DFT results

When orthorhombic CaSnN2 (Pmmn) is calculated with HLE17, the hole mass (harmonic mean over directions) is 0.874 m_e.

When monoclinic Ga2Sc3N5 (C2/m) (+1% biaxial strain parallel to (010)) is calculated with GGA-PBEsol, the hole mass (harmonic mean over directions) is 0.465 m_e, the energy relative to the unstrained cell is 2.430 meV/atom and the mean in-plane stress, positive in tension is 3.910 GPa.

When orthorhombic CdSr2MnO5 (Immm) is calculated with GGA-PBEsol (remark: not the ground state; doubtful: the gap is so narrow that the bands may be inverted), the hole mass (harmonic mean over directions) is 2.398 m_e.

When La2Si2O7 (P21) is calculated with GGA-PBEsol (remark: doubtful), the hole mass (harmonic mean over directions) is 2.800 m_e.

We ran GGA-PBEsol on rhombohedral CuGaSi2O6 (R3) (remark: doubtful) and found that its hole mass (harmonic mean over directions) is 4.001 m_e.

When triclinic Mg3ZnPb2S4Se2 (P1) (-1.5% biaxial strain parallel to (001)) is calculated with GGA-PBEsol, the hole mass (harmonic mean over directions) is 1.162 m_e, the energy relative to the unstrained cell is 1.550 meV/atom and the mean in-plane stress, positive in tension is -0.595 GPa.

When triclinic C3I6 (P-1) (constrained to the C3Br6 lattice) is calculated with HSE06+D3(BJ) (remark: doubtful), the hole mass (harmonic mean over directions) is 0.694 m_e.

We ran HSE06+D3 on monoclinic C7H7NO2S4 (P21/c) (pressure: 1 GPa) (remark: doubtful) and found that its hole mass (harmonic mean over directions) is 4.417 m_e.

We ran r²SCAN on BeZrIrAl (F-43m) and found that its hole mass (harmonic mean over directions) is 0.469 m_e, its shear modulus (Hill average) is 58.33 GPa, its Young's modulus (Hill average) is 157.6 GPa, its elastic constant C11 is 218.3 GPa and its elastic constant C12 is 154.6 GPa.

We ran r²SCAN+D4 on rhombohedral Mg4ZnS5 (R-3m) and found that its hole mass (harmonic mean over directions) is 0.997 m_e.

We ran LAK on argyrodite-type Li6PSe5Cl (remark: doubtful) and found that its hole mass (harmonic mean over directions) is 2.104 m_e.

We ran r²SCAN+D3(BJ) on trigonal ZrMo2S8 (P-3m1) and found that its hole mass (harmonic mean over directions) is 0.711 m_e.

When rhombohedral SrLa2SnO6 (R-3) (constrained to the CaLa2SnO6 lattice) is calculated with r²SCAN, the hole mass (harmonic mean over directions) is 1.101 m_e.

When tetragonal Al4GaP5 (I-4) is calculated with vdW-DF3-opt1, the hole mass (harmonic mean over directions) is 0.316 m_e.

When monoclinic C4H9N (P21/c) (applied [100]–[010] shear of +4.5%) is calculated with rev-vdW-DF2 (remark: doubtful: the cell may not be fully relaxed), the hole mass (harmonic mean over directions) is 3.311 m_e.

We ran r²SCAN on monoclinic GaAl6NAs6 (Cm) (uniaxial strain ε = +2.4% along [100]) and found that its hole mass (harmonic mean over directions) is 0.358 m_e, its energy relative to the unstrained cell is 3.209 meV/atom and its uniaxial stress, positive in tension is 2.138 GPa.

When rhombohedral BaNiF6 (barium hexafluoronickelate(IV)) (R-3m) ((0001)-plane biaxial strain: +4.5%, cell clamped out of plane) is calculated with r²SCAN-L, the hole mass (harmonic mean over directions) is 5.904 m_e, the energy relative to the unstrained cell is 15.17 meV/atom and the mean in-plane stress, positive in tension is 4.142 GPa.

When monoclinic C7H3F2N (P21/m) (pressure: 3 GPa) is calculated with DFT-LDA (remark: doubtful), the hole mass (harmonic mean over directions) is 2.395 m_e.

We ran r²SCAN on rhombohedral GaAl4P2As3 (R3m) (applied [11-20]–[0001] shear of +3.6%) and found that its hole mass (harmonic mean over directions) is 0.267 m_e, its energy relative to the unstrained cell is 3.786 meV/atom and its shear stress is 1.537 GPa.

When Mg2HgS2Te (Cm) is calculated with GGA-PBEsol (remark: doubtful), the hole mass (harmonic mean over directions) is 0.684 m_e.

When SrSi4O9 (P-6c2) is calculated with r²SCAN, the hole mass (harmonic mean over directions) is 1.983 m_e, the shear modulus (Hill average) is 78.72 GPa, the Young's modulus (Hill average) is 200.3 GPa, the elastic constant C11 is 235.6 GPa and the elastic constant C12 is 73.06 GPa.

We ran r²SCAN+D3(BJ) on orthorhombic SnH3Cl (Cmc21) (pressure: 1 GPa) and found that its hole mass (harmonic mean over directions) is 1.348 m_e.

We ran revTPSS on rhombohedral MgCd2Hg2S5 (R3m) and found that its hole mass (harmonic mean over directions) is 0.236 m_e.

When triclinic C4H10N4Te2 (P-1) (pressure: 4 GPa) is calculated with vdW-DF2, the hole mass (harmonic mean over directions) is 1.272 m_e.

We ran r²SCAN+D3(BJ) on C2N2Te3 (Pnma) (remark: doubtful) and found that its hole mass (harmonic mean over directions) is 0.855 m_e.

When ZnAs2Te (R3m) is calculated with r²SCAN+D4, the hole mass (harmonic mean over directions) is 0.260 m_e.

We ran DFT-LDA on tetragonal CuMn2InTe4 (I-42m) and found that its hole mass (harmonic mean over directions) is 0.491 m_e and its largest spin moment on one atom is 4.578 μB.

We ran DFT-LDA on Sn3Ge3Cl16 (P1) (+3% uniaxial strain along [100]) and found that its hole mass (harmonic mean over directions) is 1.263 m_e.

We ran rSCAN on trigonal CsNaTeSe (P3m1) and found that its hole mass (harmonic mean over directions) is 1.554 m_e.

We ran WC on monoclinic SrAuO2 (C2/m) (uniaxial strain ∥ [010]: -1.5%, transverse dimensions constant) (remark: doubtful) and found that its hole mass (harmonic mean over directions) is 1.358 m_e.

When AsN9 (R-3) is calculated with r²SCAN+D3(BJ), the hole mass (harmonic mean over directions) is 3.208 m_e.

We ran GLLB-SC on alpha-calcium difluoride ((110)-plane biaxial strain: +3%, cell clamped out of plane) (remark: doubtful) and found that its hole mass (harmonic mean over directions) is 1.684 m_e.